PBEsol gives FeZrF$_6$ [P4/mmm, tetragonal] (P4/mmm order with 67% unlike pairs) an electronic density of states near the Fermi level (within about 0.4 eV) of 0.397 states/eV per atom, a spin polarisation near the Fermi level of -98.70 %, a maximum local spin moment of 3.450 μB and a total-energy difference E − E(ordered Fm-3m) of 50.24 meV atom⁻¹.
rev-vdW-DF2 predicts that Hf$_4$SnSe$_6$Te$_4$ [P3m1, trigonal] has an electronic density of states near the Fermi level (within about 0.4 eV) of 0.266 states/eV per atom.
r²SCAN+D3(BJ) predicts that C6H12AgN2O8 [P-1] (-2.4% biaxial strain in the (001) plane) has an electronic density of states near the Fermi level (within about 0.4 eV) of 0.097 states/eV per atom, an energy difference ΔE with respect to the unstrained lattice of 1.002 meV atom⁻¹ and an average in-plane normal stress (+ tensile, − compressive) of -0.753 GPa.
HSE12s predicts that Fe$_2$Rh$_8$Zn$_2$SnPb$_3$ [I4/mmm, tetragonal] (+0.8% uniaxial strain along [001]) (remark: doubtful: the run may have ended in a false, metastable or unconverged electronic or spin state) has an electronic density of states near the Fermi level (within about 0.4 eV) of 0.294 states/eV per atom, a spin polarisation near the Fermi level of -28.04 % and a maximum local spin moment of 3.812 μB.
r²SCAN-L gives W4SiC [P4/mcc] an electronic density of states near the Fermi level (within about 0.4 eV) of 0.530 states/eV per atom.
rev-vdW-DF2 gives TaW$_3$Se$_8$ [P-6m2, hexagonal] (+1% uniaxial strain along [11-20]) an electronic density of states near the Fermi level (within about 0.4 eV) of 0.224 states/eV per atom, an energy difference ΔE with respect to the unstrained lattice of 0.999 meV atom⁻¹ and a tension-positive uniaxial stress of 1.604 GPa.
PBEsol gives Sc3SbTe2 [C2/c] an electronic density of states near the Fermi level (within about 0.4 eV) of 0.607 states/eV per atom and a total-energy difference E − E(ordered Immm) of -0.717 meV atom⁻¹.
PBEsol gives GeP$_2$ [Pa-3, cubic] an electronic density of states near the Fermi level (within about 0.4 eV) of 0.248 states/eV per atom, a Voigt–Reuss–Hill shear modulus of 51.67 GPa, a Hill-averaged Young's modulus of 129.7 GPa, an elastic constant C$_{11}$ of 146.3 GPa, an elastic constant C$_{12}$ of 59.13 GPa and an elastic constant C$_{44}$ of 57.88 GPa.
optPBE-vdW gives Mo2 Te8 Ti1 W1 [Imm2, No. 44] (-1.2% axial strain in the [010] direction) an electronic density of states near the Fermi level (within about 0.4 eV) of 0.431 states/eV per atom.
PBEsol predicts that Cr3Se4 [R-3] (remark: doubtful: the average over energy may be far from the value at the Fermi level itself, and can even change the other way) has an electronic density of states near the Fermi level (within about 0.4 eV) of 0.773 states/eV per atom.
GFN1-xTB (tight binding) gives HfZr2NbS8 [C222] an electronic density of states near the Fermi level (within about 0.4 eV) of 0.672 states/eV per atom.
vdW-DF-cx predicts that La$_8$IrRuZn$_6$ [Cmmm, orthorhombic] (at 2 GPa) has an electronic density of states near the Fermi level (within about 0.4 eV) of 0.768 states/eV per atom.
PBEsol predicts that Magnéli phase V$_8$O$_{15}$ (+0.75% uniaxial strain along [010]) has an electronic density of states near the Fermi level (within about 0.4 eV) of 0.540 states/eV per atom, a spin polarisation near the Fermi level of 72.00 %, a maximum local spin moment of 1.098 μB, an energy difference ΔE with respect to the unstrained lattice of 0.467 meV atom⁻¹ and a tension-positive uniaxial stress of 2.234 GPa.
N12 predicts that Pt$_5$SSe$_4$Te$_5$ [P3m1, trigonal] has an electronic density of states near the Fermi level (within about 0.4 eV) of 0.395 states/eV per atom.
WC predicts that Ta$_5$Ga$_6$ [Cmmm, orthorhombic] has an electronic density of states near the Fermi level (within about 0.4 eV) of 0.440 states/eV per atom.
HSE03 gives Ir7NiGe4 [C2/m] an electronic density of states near the Fermi level (within about 0.4 eV) of 0.433 states/eV per atom.
WC predicts that Ag$_2$ZnGeSe$_3$Te [Amm2, orthorhombic] has an electronic density of states near the Fermi level (within about 0.4 eV) of 0.271 states/eV per atom.
HSE12s gives Ti5Co2 [C2/c] (+1% uniaxial strain along [010]) (remark: doubtful: the average over energy may be far from the value at the Fermi level itself, and can even change the other way) an electronic density of states near the Fermi level (within about 0.4 eV) of 0.465 states/eV per atom.
HSE06+D3(BJ) gives W$_2$VSnS$_8$ [Imm2, orthorhombic] (remark: doubtful: the cells may be in different spin or electronic states, so their differences needn't come from the stated change) an electronic density of states near the Fermi level (within about 0.4 eV) of 0.132 states/eV per atom, a spin polarisation near the Fermi level of 35.40 % and a maximum local spin moment of 1.234 μB.
PBEsol gives TcPdO4 [P21/c] an electronic density of states near the Fermi level (within about 0.4 eV) of 0.543 states/eV per atom.
r²SCAN gives Ag$_3$Mn$_3$VS$_8$ [R-3m, rhombohedral] (on the lattice of Ag3Mn3VSe8) an electronic density of states near the Fermi level (within about 0.4 eV) of 0.366 states/eV per atom, a spin polarisation near the Fermi level of 97.62 % and a maximum local spin moment of 4.100 μB.
rev-vdW-DF2 gives LiMgPdSn [F-43m] an electronic density of states near the Fermi level (within about 0.4 eV) of 0.291 states/eV per atom.
BEEF-vdW gives Pt$_5$Ru$_2$Al$_7$ [Cmmm, orthorhombic] an electronic density of states near the Fermi level (within about 0.4 eV) of 0.397 states/eV per atom.
r²SCAN-L predicts that Sc$_3$Ag$_3$VS$_8$ [R-3m, rhombohedral] has an electronic density of states near the Fermi level (within about 0.4 eV) of 0.355 states/eV per atom, a spin polarisation near the Fermi level of 59.59 % and a maximum local spin moment of 1.240 μB.
r²SCAN+SOC gives YSn$_3$ [P4/mmm, tetragonal] (on the lattice of NpSn3) an electronic density of states near the Fermi level (within about 0.4 eV) of 0.442 states/eV per atom.
Experiment gives unstrained PtMn (P4/mmm) an ordered moment of 4.3 μB (for Mn, atomically ordered). HSE06 predicts that PtMn [P4/mmm, tetragonal] (+2.25% uniaxial strain along [100], other dimensions held) (remark: doubtful: the run may have ended in a false, metastable or unconverged electronic or spin state) has an electronic density of states near the Fermi level (within about 0.4 eV) of 0.240 states/eV per atom and a maximum local spin moment of 4.439 μB.
r²SCAN predicts that SnGe10C3 [Imm2] has an electronic density of states near the Fermi level (within about 0.4 eV) of 0.170 states/eV per atom.
BLYP gives HfCoSi [Pnma, orthorhombic] (-2.4% biaxial strain in the (001) plane) an electronic density of states near the Fermi level (within about 0.4 eV) of 0.683 states/eV per atom.
HISS predicts that LaPtNi$_3$Pd [Imma, orthorhombic] has an electronic density of states near the Fermi level (within about 0.4 eV) of 0.550 states/eV per atom.
LDA predicts that FePt$_2$Zn [Pmmm, orthorhombic] (spins 120° spiral) has an electronic density of states near the Fermi level (within about 0.4 eV) of 0.906 states/eV per atom, a maximum local spin moment of 2.941 μB and an energy difference E − E(ferromagnetic start) of 110.2 meV per Fe atom.
r²SCAN predicts that CoFeGe₃Mn₃ [P6₃22] has an electronic density of states near the Fermi level (within about 0.4 eV) of 0.536 states/eV per atom, a spin polarisation near the Fermi level of -42.38 % and a maximum local spin moment of 3.381 μB.
r²SCAN gives Sc$_3$Ag$_3$VSe$_8$ [R-3m, rhombohedral] an electronic density of states near the Fermi level (within about 0.4 eV) of 0.390 states/eV per atom, a spin polarisation near the Fermi level of 38.68 % and a maximum local spin moment of 1.603 μB.